Na2AuBi intermetallic [Cmcm, #63]; r2SCAN+rVV10; Au quadrupolar coupling constant C_Q (absolute value): 447 MHz; frequency of the uppermost Au NQR line: 242 MHz